First-principles data

With WC, we obtain for Al2PSb [Pmc21] a calculated smallest direct gap of 0.788 eV.
Calculations on beta1-Cu3Al [Fm-3m] (+1.5% uniaxial strain along [111], other dimensions held) with HSE06 yield a lowest optical phonon at the zone centre (negative if imaginary) of 142.2 cm⁻¹.
With PBEsol, we obtain for ScY2CdN [P4/mmm, no. 123] a density of states within about 0.2 eV of the Fermi level of 0.749 states/eV per atom, a shear modulus (Hill average) of 63.62 GPa, a Young's modulus (Hill average) of 155.8 GPa, an elastic constant C11 of 183.0 GPa, an elastic constant C12 of 27.43 GPa and an elastic constant C13 of 64.41 GPa.
With HSE06, we obtain for Al2CuLiO4 [R-3m, no. 166] (2/2 superlattice) a density of 3.981 g/cm³, a mean distance to the nearest neighbour of 1.833 Å, a lattice constant a of 2.859 Å, a lattice constant c of 66.63 Å, a mean distance from Cu to its 2 nearest neighbours of 1.866 Å and a mean distance from Li to its 2 nearest neighbours of 1.747 Å.